We ran SCAN on TlPd5As (space group P4/mmm) (on the lattice of CdPd5As) and found that its density of states within about 0.2 eV of the Fermi energy is 0.141 states/eV per atom.

When In4Ga3P2As5 (space group R3m, no. 160) is calculated with PET-OMAD-S (machine-learned potential), the elastic tensor component C44 is 25.29 GPa, the Poisson's ratio (Voigt–Reuss–Hill average) is 0.290, the theoretical Vickers hardness (Hv, empirical model) is 4.373 GPa, the isotropic aggregate VP is 4.333 km s⁻¹, the transverse sound velocity vt of the polycrystalline aggregate is 2.354 km s⁻¹ and the Debye temperature ΘD from the average sound velocity is 267.1 K.

We ran DFT (r2SCAN) on chalcopyrite copper indium sulfide (space group I-42d, no. 122) (+1% biaxial strain in the (001) plane) and found that its lowest zone-center optical phonon frequency (negative if imaginary) is 71.90 cm⁻¹.

We ran DFT (r2SCAN) on Ba2Te2SeS (space group P1, no. 1) (remark: doubtful: the k-mesh, or the interpolation on it, may be too coarse) and found that its average nearest-neighbour interatomic distance is 2.835 Å, its average distance from Se to the nearest atom is 2.684 Å and its average distance from Te to the nearest atom is 2.575 Å.

When HgGa2PbCl4 (space group C2/m) is calculated with DFT-PBEsol, the electron effective mass is 0.35 m0.

When β-tellurium trioxide is calculated with DFT-PBEsol, the ε(0) is 14.7.

We ran optB88-vdW on barium iron tantalate (Ba2FeTaO6) (space group Fm-3m, no. 225) (remark: not the ground state; doubtful: it includes the strain energy of another functional's geometry) and found that its E_f is -2.92 eV atom⁻¹.

We ran HSE12s on Ba2CaNbO6 (space group C2/m, no. 12) and found that its calculated E_gap is 0.00 eV.

We ran hybrid DFT (HSE06) on Ca2Rh3Sb (space group R-3m, no. 166) and found that its density of states within about 0.2 eV of the Fermi energy is 0.405 states/eV per atom, its polycrystalline shear modulus in the Voigt-Reuss-Hill approximation is 49.81 GPa, its polycrystalline Young's modulus (Hill) is 130.8 GPa, its elastic tensor component C11 is 184.8 GPa, its elastic tensor component C12 is 57.71 GPa and its elastic tensor component C13 is 90.07 GPa.

We ran WC on AlBNP (space group Pmc21) and found that its calculated E_gap is 0.85 eV.

We ran rVV10 on HfTe2Se (space group P21/m, no. 11) and found that its E_f is -0.69 eV atom⁻¹.

We ran DFT-PBEsol on Co5IrNi3 (space group P31m, no. 157) and found that its bulk modulus B0 is 240 GPa.